Relaxed structures from a DFT study of interstitial Cu at the Al core of the perfect 60° dislocation in AlAs (F-43m)

They can include metastable forms and reference structures, such as a clean host or a free molecule. Learned potentials proposed many of the starting structures, and made any amorphous part.

The defect in the dipole's cell (Al288As288Cu, charge -3), relaxed in r2SCAN:
577
Lattice="18.933 -19.7561 -0.9002 22.6942 19.7561 0.4501 0 0 16.0645" pbc="T T T"
As 24.81 -0.416 -0.228
Cu 30.547 0.879 -0.053
As 23.023 -3.7 -0.012
Al 18.327 -2.876 -0.024
Al 25.339 -2.845 -0.004
As 20.878 -6.991 0.148
Al 23.189 -6.161 0.12
As 16.085 -3.753 0.07
As 30.374 -3.407 0.124
As 20.67 -16.866 0.202
Al 23.038 -16.033 0.202
As 23.202 -13.563 0.227
Al 25.562 -12.765 0.239
As 25.619 -10.273 0.212
Al 20.932 -9.453 0.212
Al 27.963 -9.423 0.245
As 27.974 -6.909 0.176
Al 16.256 -6.199 0.219
Al 30.315 -5.958 0.224
Al 16.118 -16.065 0.257
As 16.28 -13.605 0.324
Al 18.579 -12.753 0.26
As 18.627 -10.293 0.263
Al 14.051 -9.508 0.389
As 14.001 -7.075 0.396
Al 11.624 -3.015 0.425
Al 32.941 -2.76 0.383
As 11.121 -0.634 0.354
As 11.766 -10.328 0.518
As 33.743 -0.416 0.475
Al 9.456 -6.382 0.627
As 40.526 -0.44 0.575
Al 36.071 0.4 0.555
As 7.136 -7.059 0.739
As 9.45 -3.995 0.753
As 36.517 2.842 0.769
Al 5.166 -2.839 0.887
Al 34.455 7.006 0.906
Al 1.246 0.45 1.036
Al 32.144 3.884 0.965
As 32.142 6.304 1.024
As 5.754 -0.423 1.077
Al 8.191 0.34 1.078
As 8.855 2.761 1.13
Al 29.835 10.28 1.124
Al 11.358 3.469 1.25
As 11.329 6.017 1.23
As 13.67 9.461 1.238
As 27.517 9.555 1.247
As 29.902 3.05 1.255
As 25.313 6.185 1.345
Al 13.662 6.943 1.3
Al 27.548 7.137 1.259
As 20.68 9.446 1.338
Al 16.022 10.276 1.303
Al 22.989 10.289 1.318
As 16.092 12.755 1.287
As 23.045 12.751 1.332
Al 18.45 13.569 1.336
Al 25.348 13.619 1.302
As 16.249 2.844 1.436
Al 25.469 3.727 1.439
As 18.41 6.151 1.379
Al 20.724 6.981 1.382
As 18.668 16.03 1.379
As 25.537 16.075 1.37
Al 21.039 16.887 1.398
As 14.413 -0.527 1.529
As 23.21 2.862 1.505
Al 18.565 3.684 1.475
Al 16.657 0.39 1.639
As 21.338 -0.439 1.73
As 28.251 -0.391 1.735
Al 23.606 0.418 1.734
As 19.513 -3.716 2.006
As 26.619 -3.654 2.043
Al 21.797 -2.875 1.968
As 24.397 -6.976 2.142
Al 19.697 -6.172 2.148
Al 14.914 -2.918 2.058
Al 28.972 -2.741 2.065
Al 19.544 -16.035 2.218
Al 22.045 -12.739 2.236
As 22.101 -10.272 2.221
Al 24.432 -9.449 2.211
As 17.415 -7.02 2.226
Al 26.725 -6.122 2.163
As 17.221 -16.902 2.252
As 19.719 -13.574 2.261
Al 15.163 -12.767 2.346
As 29.122 -10.315 2.271
Al 17.475 -9.472 2.276
As 31.48 -6.877 2.262
As 15.191 -10.321 2.381
Al 12.856 -6.276 2.421
Al 33.869 -6.135 2.386
As 12.737 -3.855 2.414
As 34.055 -3.669 2.408
Al 10.618 -9.551 2.548
Al 36.483 -2.862 2.486
Al 32.713 0.573 2.46
Al 30.216 0.831 2.494
As 10.598 -7.143 2.609
As 37.113 -0.454 2.574
Al 39.451 0.415 2.591
Al 6.048 -6.217 2.772
Al 8.446 -3.107 2.799
Al 35.459 3.733 2.802
As 6.133 -3.779 2.873
As 33.18 2.981 2.937
As 35.569 6.174 2.889
As 2.319 -0.402 3.043
As 9.017 -0.733 3.103
Al 4.69 0.447 3.082
As 5.246 2.88 3.108
Al 7.677 3.635 3.135
Al 31.004 7.086 3.055
As 30.986 9.505 3.108
As 7.786 6.128 3.154
As 28.7 6.351 3.229
Al 10.16 6.916 3.219
Al 12.508 10.352 3.227
As 12.662 2.733 3.29
Al 28.788 3.931 3.261
As 14.881 6.132 3.33
As 17.193 9.442 3.321
As 24.12 9.462 3.325
Al 19.524 10.27 3.344
Al 26.402 10.331 3.276
As 19.593 12.736 3.345
As 26.433 12.771 3.301
Al 21.921 13.582 3.347
Al 13.131 0.266 3.437
As 26.625 2.871 3.428
Al 14.991 3.645 3.405
As 21.887 6.159 3.399
Al 17.217 6.966 3.373
Al 24.177 7.004 3.355
As 22.136 16.042 3.401
Al 24.47 16.927 3.389
As 19.768 2.859 3.51
Al 22.057 3.698 3.501
As 17.88 -0.44 3.693
Al 20.155 0.41 3.707
Al 27.063 0.425 3.718
As 24.791 -0.428 3.772
As 23.02 -3.706 4.004
Al 18.329 -2.875 3.992
Al 25.334 -2.85 4.011
Al 23.187 -6.165 4.136
As 16.087 -3.75 4.086
As 30.373 -3.399 4.145
As 20.667 -16.867 4.219
Al 23.036 -16.033 4.218
As 23.202 -13.563 4.244
As 25.62 -10.272 4.229
Al 20.93 -9.455 4.228
As 20.876 -6.994 4.164
As 27.976 -6.907 4.192
Al 16.259 -6.196 4.235
Al 30.316 -5.952 4.243
Al 16.11 -16.067 4.272
As 16.276 -13.607 4.34
Al 18.575 -12.755 4.276
Al 25.562 -12.764 4.255
As 18.624 -10.295 4.279
Al 27.964 -9.422 4.262
Al 14.055 -9.503 4.405
As 14.003 -7.071 4.412
Al 11.623 -3.018 4.44
Al 32.95 -2.734 4.403
As 11.12 -0.637 4.37
As 11.772 -10.318 4.533
As 33.692 -0.375 4.518
Al 9.455 -6.387 4.644
As 40.522 -0.44 4.598
Al 36.027 0.399 4.583
As 7.135 -7.069 4.756
As 9.449 -3.999 4.769
As 36.509 2.837 4.786
Al 5.166 -2.837 4.904
Al 34.466 7.018 4.918
Al 32.137 3.914 4.989
As 32.156 6.33 5.033
As 5.754 -0.422 5.096
Al 8.191 0.341 5.095
Al 1.243 0.45 5.056
As 8.855 2.761 5.147
Al 29.837 10.267 5.143
Al 30.3 0.871 5.176
As 11.329 6.017 5.246
As 29.851 3.261 5.301
Al 11.358 3.469 5.266
Al 13.662 6.943 5.316
Al 27.584 7.069 5.279
As 13.67 9.461 5.254
As 27.531 9.503 5.264
Al 16.022 10.277 5.319
Al 22.986 10.29 5.336
As 16.092 12.757 5.304
As 23.043 12.752 5.35
Al 25.344 13.626 5.317
Al 25.498 3.716 5.432
As 18.408 6.151 5.396
As 25.326 6.173 5.356
Al 20.721 6.982 5.398
As 20.677 9.447 5.355
Al 18.449 13.571 5.353
As 18.664 16.032 5.397
As 25.535 16.079 5.386
Al 21.036 16.887 5.416
As 14.411 -0.528 5.544
As 16.247 2.844 5.452
As 23.232 2.858 5.519
Al 18.562 3.684 5.492
Al 16.655 0.39 5.653
As 21.36 -0.435 5.754
As 28.265 -0.332 5.774
Al 23.638 0.415 5.759
As 19.516 -3.714 6.022
Al 21.801 -2.875 5.984
As 26.626 -3.641 6.055
Al 14.913 -2.919 6.074
Al 28.968 -2.695 6.08
Al 19.539 -16.035 6.234
As 22.102 -10.271 6.237
Al 24.433 -9.446 6.228
As 17.416 -7.019 6.243
As 24.4 -6.972 6.158
Al 19.698 -6.17 6.165
Al 26.73 -6.113 6.178
As 17.215 -16.902 6.266
As 19.718 -13.574 6.276
Al 22.045 -12.739 6.252
As 29.122 -10.316 6.287
Al 17.476 -9.471 6.293
As 31.479 -6.879 6.278
Al 15.162 -12.764 6.363
As 15.192 -10.319 6.398
Al 12.855 -6.278 6.437
Al 33.867 -6.133 6.401
As 12.736 -3.857 6.43
As 34.047 -3.668 6.426
Al 36.473 -2.862 6.506
Al 32.519 0.648 6.473
Al 10.618 -9.555 6.565
As 10.597 -7.146 6.626
As 37.094 -0.453 6.592
Al 39.436 0.415 6.608
Al 6.049 -6.217 6.785
Al 8.447 -3.107 6.814
Al 35.453 3.74 6.814
As 6.134 -3.78 6.887
As 35.569 6.18 6.905
As 33.177 2.999 6.951
As 9.019 -0.733 7.118
As 2.314 -0.402 7.064
Al 4.687 0.446 7.101
As 5.244 2.879 7.125
Al 31.01 7.071 7.08
As 30.988 9.493 7.128
Al 7.676 3.634 7.151
As 7.786 6.127 7.17
Al 10.159 6.915 7.236
Al 12.507 10.352 7.242
As 12.662 2.734 7.306
As 14.881 6.134 7.347
As 28.715 6.311 7.291
As 17.191 9.445 7.339
As 24.122 9.456 7.335
Al 26.402 10.331 7.271
As 26.433 12.77 7.306
Al 14.991 3.646 7.421
Al 28.809 3.88 7.391
As 21.888 6.158 7.41
Al 17.216 6.969 7.39
Al 24.18 6.996 7.365
Al 19.523 10.272 7.361
As 19.591 12.738 7.363
Al 21.92 13.583 7.365
As 22.134 16.043 7.419
Al 24.468 16.926 7.407
Al 13.132 0.267 7.453
As 19.772 2.859 7.521
As 26.613 2.906 7.467
Al 22.063 3.698 7.508
As 17.876 -0.442 7.705
Al 20.149 0.409 7.716
As 24.862 -0.411 7.802
Al 27.129 0.497 7.759
As 23.029 -3.697 8.02
Al 18.328 -2.876 8.008
Al 25.347 -2.845 8.027
As 16.086 -3.752 8.102
As 20.664 -16.867 8.234
Al 23.034 -16.033 8.234
As 25.618 -10.274 8.244
Al 20.931 -9.453 8.243
As 20.88 -6.99 8.179
As 27.972 -6.909 8.208
Al 23.191 -6.159 8.152
As 30.361 -3.409 8.157
Al 16.103 -16.068 8.285
As 23.2 -13.563 8.259
Al 18.575 -12.755 8.291
Al 25.561 -12.765 8.271
As 18.626 -10.293 8.295
Al 27.962 -9.423 8.278
Al 16.256 -6.198 8.251
Al 30.311 -5.955 8.256
As 16.276 -13.607 8.355
Al 14.05 -9.509 8.421
As 14.001 -7.076 8.428
Al 32.914 -2.742 8.414
As 11.121 -0.635 8.386
Al 11.624 -3.016 8.457
As 33.605 -0.367 8.465
As 11.766 -10.332 8.55
As 40.504 -0.437 8.618
Al 35.968 0.408 8.574
Al 9.457 -6.383 8.659
As 7.137 -7.062 8.771
As 9.45 -3.997 8.785
As 36.498 2.84 8.8
Al 5.167 -2.839 8.919
Al 34.453 7.001 8.937
Al 32.126 3.86 9.017
As 5.757 -0.424 9.11
Al 8.193 0.34 9.11
Al 1.231 0.451 9.074
As 32.145 6.287 9.058
As 8.856 2.761 9.163
Al 29.837 10.276 9.155
Al 11.358 3.47 9.282
As 11.329 6.018 9.262
Al 13.661 6.945 9.333
Al 27.561 7.12 9.276
As 13.669 9.464 9.271
As 27.522 9.542 9.271
Al 16.02 10.283 9.337
Al 22.99 10.287 9.348
As 16.088 12.764 9.323
Al 25.349 13.618 9.33
As 29.907 3.007 9.361
As 18.41 6.151 9.41
As 25.32 6.18 9.374
Al 20.725 6.98 9.412
As 20.68 9.446 9.369
As 23.046 12.749 9.363
Al 18.447 13.573 9.371
As 18.66 16.034 9.415
As 25.538 16.073 9.4
Al 21.032 16.887 9.433
As 16.25 2.845 9.467
As 23.219 2.861 9.535
Al 18.565 3.684 9.504
Al 25.482 3.721 9.473
As 14.413 -0.526 9.561
Al 16.657 0.391 9.669
As 21.351 -0.437 9.756
As 28.305 -0.364 9.813
Al 23.624 0.417 9.753
As 19.516 -3.714 10.037
Al 21.801 -2.874 9.999
As 26.622 -3.651 10.076
Al 14.914 -2.917 10.09
Al 28.97 -2.726 10.106
Al 19.537 -16.037 10.248
Al 24.431 -9.449 10.243
As 24.397 -6.976 10.174
Al 19.699 -6.169 10.18
Al 26.725 -6.12 10.196
As 17.21 -16.904 10.279
As 19.716 -13.575 10.292
Al 22.043 -12.74 10.268
As 22.1 -10.272 10.253
As 29.122 -10.313 10.303
Al 17.478 -9.469 10.308
As 17.417 -7.017 10.258
As 31.478 -6.872 10.295
Al 15.168 -12.76 10.379
As 15.195 -10.316 10.414
Al 33.864 -6.119 10.42
As 12.738 -3.855 10.446
As 34.038 -3.645 10.443
Al 12.857 -6.276 10.453
Al 36.468 -2.858 10.521
Al 10.62 -9.55 10.579
As 10.599 -7.141 10.641
As 37.032 -0.438 10.601
Al 39.4 0.416 10.621
Al 32.708 0.586 10.551
Al 30.257 0.84 10.621
Al 6.049 -6.217 10.802
Al 8.447 -3.107 10.831
Al 35.471 3.75 10.84
As 6.134 -3.78 10.904
As 35.576 6.188 10.924
As 33.205 2.992 10.983
As 9.019 -0.733 11.134
As 2.32 -0.404 11.071
Al 4.691 0.446 11.113
As 5.245 2.879 11.139
Al 31.008 7.086 11.085
As 30.99 9.505 11.14
Al 7.677 3.635 11.167
As 7.786 6.128 11.185
As 12.663 2.734 11.322
Al 28.797 3.966 11.289
As 28.696 6.378 11.271
Al 10.16 6.917 11.252
Al 26.403 10.33 11.297
Al 12.507 10.356 11.259
As 26.434 12.77 11.327
Al 14.992 3.646 11.436
As 14.882 6.133 11.362
As 21.888 6.158 11.428
Al 17.217 6.967 11.404
Al 24.178 7.004 11.381
As 17.193 9.443 11.352
As 24.121 9.461 11.353
Al 19.524 10.27 11.375
As 19.594 12.736 11.376
Al 21.923 13.581 11.378
As 22.137 16.04 11.43
Al 24.471 16.925 11.419
Al 13.132 0.267 11.469
As 19.768 2.859 11.538
As 26.634 2.885 11.472
Al 22.057 3.697 11.526
As 17.881 -0.44 11.721
Al 20.157 0.41 11.731
As 24.785 -0.426 11.803
Al 27.051 0.432 11.75
As 23.021 -3.705 12.036
Al 18.33 -2.874 12.024
Al 25.335 -2.848 12.041
As 16.088 -3.749 12.118
As 20.665 -16.867 12.247
Al 23.035 -16.033 12.248
As 20.877 -6.993 12.196
As 27.973 -6.908 12.225
Al 23.187 -6.164 12.168
As 30.363 -3.401 12.185
Al 16.119 -16.066 12.305
As 23.201 -13.563 12.275
Al 18.577 -12.754 12.308
Al 25.561 -12.764 12.287
As 18.626 -10.294 12.311
As 25.619 -10.273 12.261
Al 20.931 -9.455 12.26
Al 27.963 -9.422 12.294
Al 16.26 -6.195 12.267
Al 30.312 -5.954 12.279
As 16.278 -13.606 12.373
Al 14.057 -9.501 12.437
As 14.004 -7.069 12.445
Al 32.924 -2.734 12.449
As 11.121 -0.636 12.402
Al 11.624 -3.017 12.473
As 11.773 -10.315 12.567
As 33.623 -0.359 12.63
As 40.514 -0.439 12.61
Al 35.987 0.41 12.642
Al 9.456 -6.385 12.675
As 7.136 -7.065 12.788
As 9.45 -3.997 12.801
As 36.519 2.84 12.82
Al 5.167 -2.837 12.934
Al 32.142 3.915 13.015
Al 34.466 7.022 12.952
As 5.756 -0.423 13.125
Al 8.193 0.341 13.127
Al 1.238 0.45 13.078
As 32.156 6.332 13.069
As 8.856 2.761 13.178
Al 29.837 10.272 13.172
Al 11.359 3.47 13.298
As 11.329 6.017 13.278
Al 13.662 6.943 13.348
Al 27.568 7.098 13.307
As 13.671 9.462 13.285
As 27.525 9.525 13.294
Al 16.022 10.279 13.349
As 16.092 12.76 13.331
Al 25.346 13.624 13.346
Al 30.219 0.914 13.361
As 29.84 3.314 13.353
As 18.409 6.151 13.426
As 25.319 6.18 13.388
Al 20.722 6.981 13.428
As 20.679 9.446 13.385
Al 22.988 10.289 13.366
As 23.045 12.751 13.38
Al 18.45 13.571 13.383
As 18.664 16.033 13.423
As 25.537 16.077 13.416
Al 21.037 16.886 13.444
As 16.247 2.844 13.483
As 23.222 2.861 13.55
Al 18.562 3.683 13.521
Al 25.484 3.724 13.459
As 14.412 -0.527 13.576
Al 16.656 0.39 13.684
As 21.348 -0.437 13.781
As 28.194 -0.354 13.833
Al 23.62 0.418 13.784
Al 21.799 -2.875 14.016
As 19.515 -3.714 14.054
As 26.62 -3.644 14.091
Al 14.914 -2.918 14.106
Al 28.962 -2.702 14.122
As 24.399 -6.973 14.191
Al 19.698 -6.17 14.197
Al 26.727 -6.115 14.212
As 17.224 -16.901 14.299
Al 19.546 -16.035 14.266
As 19.72 -13.573 14.309
Al 22.046 -12.738 14.284
As 22.102 -10.271 14.269
As 29.122 -10.316 14.319
Al 17.478 -9.469 14.325
Al 24.433 -9.447 14.26
As 17.417 -7.017 14.275
As 31.481 -6.882 14.31
Al 15.168 -12.759 14.396
As 15.195 -10.315 14.431
Al 33.87 -6.14 14.433
Al 12.856 -6.276 14.47
As 12.737 -3.855 14.463
As 34.055 -3.677 14.451
Al 36.483 -2.866 14.536
Al 10.618 -9.55 14.597
As 37.122 -0.459 14.606
Al 39.456 0.415 14.631
As 10.598 -7.142 14.659
Al 32.575 0.662 14.662
Al 6.049 -6.215 14.817
Al 8.447 -3.106 14.846
Al 35.485 3.752 14.845
As 6.134 -3.778 14.92
As 35.574 6.19 14.94
As 33.206 3.026 14.979
As 2.315 -0.402 15.086
Al 4.688 0.446 15.128
Al 31.005 7.083 15.108
As 9.019 -0.732 15.151
As 5.244 2.879 15.155
Al 7.676 3.634 15.183
As 7.786 6.127 15.201
As 30.987 9.503 15.16
As 12.663 2.734 15.338
As 28.695 6.369 15.327
Al 10.159 6.915 15.268
Al 12.507 10.35 15.274
Al 26.398 10.338 15.308
As 26.432 12.776 15.341
Al 28.762 3.952 15.392
As 14.882 6.133 15.378
As 21.884 6.159 15.443
Al 17.217 6.967 15.421
Al 24.175 7.001 15.398
As 17.193 9.444 15.368
As 24.12 9.459 15.369
Al 19.524 10.27 15.392
As 19.593 12.737 15.392
Al 21.922 13.582 15.395
As 22.137 16.042 15.447
Al 24.471 16.925 15.437
Al 13.133 0.267 15.485
As 26.595 2.914 15.497
Al 14.992 3.646 15.453
Al 22.057 3.699 15.541
As 19.767 2.859 15.554
As 17.873 -0.443 15.737
Al 20.145 0.409 15.749
Al 27.059 0.496 15.782
